Computed values

* FeCo<sub>3</sub> intermetallic [R-3m, rhombohedral]: r2SCAN (remark: without LO-TO splitting) top zone-centre optical mode 316 cm-1
* HfZrRu2P2 [P-4m2]: r2SCAN (remark: without LO-TO splitting) top zone-centre optical mode 268 cm-1
* TeS<sub>2</sub> [R-3m, rhombohedral], (0001)-plane biaxial strain: -3%, cell clamped out of plane: PET-OMAD-S+D3(BJ) (machine-learned potential) (remark: doubtful: it relaxed to a cell whose proportions differ from the given one's by over 8%; without LO-TO splitting) top zone-centre optical mode 325 cm-1
* In<sub>3</sub>Ga<sub>3</sub>As<sub>2</sub>P<sub>4</sub> [Pmm2, orthorhombic]: r2SCAN (remark: without LO-TO splitting) top zone-centre optical mode 356 cm-1
* ZrIn<sub>2</sub>Al intermetallic [I-4m2, tetragonal]: HSE06 (remark: without LO-TO splitting) top zone-centre optical mode 217 cm-1
* YScIrZn intermetallic [F-43m, cubic]: MACE-MPA-0 (machine-learned potential) (remark: without LO-TO splitting) top zone-centre optical mode 180 cm-1
* MgNb2O5 [Cmcm]: r2SCAN (remark: without LO-TO splitting) top zone-centre optical mode 752 cm-1
* ordered Mg<sub>0.5</sub>Hg<sub>0.25</sub>Zn<sub>0.25</sub>Te [Pmm2, orthorhombic], (100)-plane biaxial strain: +1.6%, cell clamped out of plane: PBEsol (remark: without LO-TO splitting) top zone-centre optical mode 251 cm-1
* ordered Al<sub>0.5</sub>Ga<sub>0.5</sub>N [Pmn2<sub>1</sub>, orthorhombic]: PBEsol (remark: without LO-TO splitting) top zone-centre optical mode 714 cm-1
* Cu<sub>2</sub>MgSiO<sub>4</sub> [C2/m, monoclinic]: SevenNet-l3i5 (machine-learned potential) (remark: without LO-TO splitting) top zone-centre optical mode 755 cm-1
* NaVCl6 [R-3]: PET-OMAD-S (machine-learned potential) (remark: without LO-TO splitting) top zone-centre optical mode 340 cm-1
* YAu<sub>2</sub>Al intermetallic [Fm-3m, cubic]: r2SCAN (remark: without LO-TO splitting) top zone-centre optical mode 194 cm-1
* K<sub>2</sub>TeBr<sub>4</sub> [I4/mmm, tetragonal]: BEEF-vdW (remark: without LO-TO splitting) top zone-centre optical mode 149 cm-1
* Tl2SCl4IBr [I4mm], on the lattice of Cs2SCl4IBr: r2SCAN (remark: without LO-TO splitting) top zone-centre optical mode 312 cm-1
* B<sub>4</sub>P<sub>2</sub>AsSb [P3m1, trigonal]: GFN1-xTB (tight binding) (remark: without LO-TO splitting) top zone-centre optical mode 773 cm-1
* Cs<sub>4</sub>RbCuO<sub>2</sub>Te [P4/mmm, tetragonal]: r2SCAN (remark: without LO-TO splitting) top zone-centre optical mode 609 cm-1